DFT results

According to DFT-r2SCAN, the Th5AgIn2(112) surface in I4/mcm has a work function Φ of 3.42 eV.

According to DFT-r2SCAN, the half-Heusler TiRhSn(210) surface has a work function Φ of 4.36 eV.

According to DFT-r2SCAN, the Rh2Ge3Te3(10-11) surface in R-3 has a work function Φ of 4.70 eV.

At the DFT-r2SCAN level, the MnCoGe(201) surface in Pnma shows a work function Φ of 4.42 eV.

According to DFT-r2SCAN, the Co3Ir(20-21) surface in P6_3/mmc has a work function Φ of 4.90 eV.

According to DFT-r2SCAN, the Co2Ni(031) surface in Immm has a work function Φ of 5.05 eV.

According to DFT-r2SCAN, the Ti3MoC4(10-10) surface in P6_3/mmc has a work function Φ of 3.90 eV.

At the DFT-r2SCAN level, the (10-11) face of Ag6(TeO6)(O2) in R-3 shows a work function Φ of 5.29 eV.